Compound & Symmetry & Case & Functional & Remark & Result \\
\hline
Sr3Al2P4 & C2/c & Ti substituting for Al, 25% Ti & DFT (PBEsol) & - & total magnetization of the cell 0.950 μB; maximum local spin moment 0.417 μB \\
tetragonal AgGaS₂ & - & yttrium-on-silver substitution, sublattice concentration 1/16 & DFT-LDA & doubtful: the moment doesn't fit the electron count, so bands are partly filled on this k-mesh & total magnetization of the cell 0.811 μB; maximum local spin moment 0.146 μB \\
V₂CdBr₆ & - & neutral bromine vacancy (next to 1 Cd and 2 V) in a sheet, 27-atom supercell & DFT-LDA & not the ground state & total magnetization of the cell 17 μB; maximum local spin moment 2.704 μB \\
sillimanite (Al2SiO5) & Pnma & Cu substituting for Al (6-fold site), 1 in 8 & PBEsol+U & - & total magnetization of the cell 2 μB; maximum local spin moment 1.029 μB \\
Na₃TeH & P6₃/mmc & phosphorus-on-tellurium substitution, sublattice concentration 1/6 & PBEsol+D3(BJ) & - & total magnetization of the cell 1 μB; maximum local spin moment 0.625 μB \\
ordered AgGa₀.₅Al₀.₅O₂ & I4̄ & neutral silver vacancy (site 2 of 2), 32-atom supercell & DFT (PBEsol) & doubtful & total magnetization of the cell 0.147 μB; maximum local spin moment 0.025 μB \\
tetragonal BaO₂ & I4/mmm & gadolinium-on-barium substitution, sublattice concentration 1/8 & DFT (PBEsol) & - & total magnetization of the cell 6 μB; maximum local spin moment 6.694 μB \\
scheelite ZrGeO₄ & - & cobalt-on-zirconium substitution, x_Co = 10% & DFT (PBEsol) & - & total magnetization of the cell 5 μB; maximum local spin moment 3.070 μB \\
perovskite YTiO3 & Pnma & Eu substituting for Y, 1 in 8 & HSE06 hybrid DFT & - & total magnetization of the cell 14 μB; maximum local spin moment 6.487 μB \\
Cs₅CuO₂Te & P4/mmm & neutral copper vacancy, 36-atom supercell & r2SCAN+D3(BJ) & - & total magnetization of the cell 1 μB; maximum local spin moment 0.134 μB \\
PbB₂ZrO₆ & R3̄ & bismuth-on-lead substitution, sublattice concentration 1/7 & TM & - & total magnetization of the cell 0.998 μB; maximum local spin moment 0.431 μB \\
SrBi₂HfO₆ & R3 & lead-on-bismuth substitution (site 2 of 2), sublattice concentration 1/6 & MGGAC & - & total magnetization of the cell 1.01 μB; maximum local spin moment 0.175 μB \\
orthorhombic BaTiO₃ & - & arsenic-on-oxygen substitution (next to 2 Ti), sublattice concentration 1/24 & DFT-LDA & - & total magnetization of the cell 1.001 μB; maximum local spin moment 0.324 μB \\
Tl₂ReBr₆ & C2/m & selenium-on-bromine substitution (site 1 of 2), sublattice concentration 1/24 & OFR2 & not the ground state & total magnetization of the cell 11 μB; maximum local spin moment 2.326 μB \\
CaH2F4 & Fddd & neutral F vacancy, 28-atom cell & MS0 & - & total magnetization of the cell 1 μB; maximum local spin moment 0.339 μB \\
W4SiSe7 & Cm & far pair & r2SCAN meta-GGA & doubtful: the moment doesn't fit the electron count, so bands are partly filled on this k-mesh & total magnetization of the cell 1.413 μB; maximum local spin moment 0.234 μB \\
SnS₂ & C2/m & bismuth-on-sulfur substitution, sublattice concentration 1/24 & rVV10 & - & total magnetization of the cell 1 μB; maximum local spin moment 0.354 μB \\
PtN2 & Pa-3 & Ru substituting for Pt, 1 in 8 & SCAN & doubtful: the moment doesn't fit the electron count, so bands are partly filled on this k-mesh & total magnetization of the cell 1.625 μB; maximum local spin moment 0.977 μB \\
Cs₂CoSiO₄ & Cmc2₁ & vanadium-on-silicon substitution, sublattice concentration 1/4 & PBEsol+SOC & - & total magnetization of the cell 10.99 μB; maximum local spin moment 2.437 μB; largest orbital moment magnitude on any atom 0.197 μB \\
scheelite-type SrMoO4 & I41/a & H substituting for O, 12.5% H & MS1 & - & total magnetization of the cell 1 μB \\
Y2C3N6 & P-1 & Pd substituting for Y, 1 in 6 & r2SCAN meta-GGA & - & total magnetization of the cell 0.999 μB; maximum local spin moment 0.570 μB \\
ordered In₀.₁₂₅Ga₀.₅Al₀.₃₇₅As & Pm & iron-on-gallium substitution (site 4 of 4), sublattice concentration 1/16 & DFT (PBEsol) & doubtful: the moment doesn't fit the electron count, so bands are partly filled on this k-mesh & total magnetization of the cell 4.58 μB; maximum local spin moment 3.224 μB \\
ThCdNAs & R-3m & neutral As vacancy, 32-atom cell & r2SCAN meta-GGA & doubtful: the moment doesn't fit the electron count, so bands are partly filled on this k-mesh & total magnetization of the cell 0.556 μB; maximum local spin moment 0.048 μB \\
BaWO₄ & C2/c & phosphorus-on-oxygen substitution, sublattice concentration 1/16 & r2SCAN meta-GGA & - & total magnetization of the cell 1 μB; maximum local spin moment 0.412 μB \\
CaThI₆ & R3̄ & neutral calcium interstitial, 32-atom supercell & DFT-LDA & doubtful: the moment doesn't fit the electron count, so bands are partly filled on this k-mesh & total magnetization of the cell 1.322 μB; maximum local spin moment 0.171 μB \\
orthorhombic BaSi2 & Pnma & Mn substituting for Si (site 2 of 3), 1 in 16 & r2SCAN+rVV10 & - & total magnetization of the cell 5 μB; maximum local spin moment 4.041 μB \\
ordered Hg₀.₆Zn₀.₄Se & Cm & silver-on-mercury substitution (site 2 of 3), sublattice concentration 1/9 & r2SCAN meta-GGA & doubtful: the moment doesn't fit the electron count, so bands are partly filled on this k-mesh & total magnetization of the cell 0.555 μB; maximum local spin moment 0.073 μB \\
TlO₃Cl & R3m & neutral thallium vacancy, 35-atom supercell & DFT (PBEsol) & doubtful & total magnetization of the cell 0.006 μB; maximum local spin moment 0.000 μB \\
TeO3 & R-3c & Hf substituting for Te, 1 in 8 & DFT-LDA & - & total magnetization of the cell 2 μB; maximum local spin moment 0.120 μB \\
BaMgS2O8 & R-3 & neutral Ba vacancy, 48-atom cell & BLYP & - & total magnetization of the cell 2 μB; maximum local spin moment 0.092 μB \\
In₃Ga₃As₂Sb₄ & P3m1 & cadmium-on-indium substitution (site 1 of 3), sublattice concentration 1/9 & DFT (PBEsol) & doubtful & total magnetization of the cell 0.332 μB; maximum local spin moment 0.043 μB \\
LiAcSbH & P3m1 & neutral Ac vacancy, 32-atom cell & DFT-LDA & doubtful & total magnetization of the cell 0.003 μB; maximum local spin moment 0.000 μB \\